Computed values

Compound  Space group  Functional  Remark  Result
V4AuC2S  P-6m2  r²SCAN  metallic, and in good metals electrons carry most of the heat  Wiedemann–Franz estimate of κ_e at T = 300 K 13 W/(m K); bulk/shear modulus ratio 2.19; longitudinal wave velocity 6.39 km s⁻¹; shear-wave speed c_s 3.40 km s⁻¹; mean sound speed 3.80 km s⁻¹; Debye temperature (Θ_D) 497 K; κ_min 1.4 W/(m K)
CaLaZnSi3  Fmmm  r²SCAN  -  bulk elastic modulus 77 GPa